At the GGA-PBEsol level, a neutral cobalt-on-niobium antisite defect in TiNbCo4 (space group F-43m) (24 atoms per supercell) (remark: doubtful) shows a near-Fermi-level density of states (DOS, window half-width ≈ 0.4 eV) of 1.497 states/eV per atom, a spin polarisation of the electronic states near the Fermi level of -8.28 %, a total spin moment ms of the cell of 3.314 Bohr magnetons and a maximum site-projected spin moment of 0.947 Bohr magnetons.